DFT results

clean (110) surface of tungsten, surface W atom (bonded to 10 W, and to Si and Cl of the adsorbate; 0.1 Å above the adsorbate-free surface's top heavy atom; one of 2 alike) beside reacted SiHCl3 (split into Cl2HSi (on W) and Cl (on W)), adsorbate coverage of 0.88 per nm²; r2SCAN ΔSCF on r2SCAN+rVV10 geometries (remark: its lab check passed, but had no case like this; other products may be lower); W 4f7/2 core-electron binding energy (CEBE) from EF on a scale anchored to one measured line: 31.19 eV; W 4f7/2 core-level shift with respect to the substrate line: -0.20 eV; W 4f7/2 initial-state shift vs. the substrate line: -0.10 eV; relaxation contribution to the W 4f7/2 chemical shift with respect to the substrate peak: -0.10 eV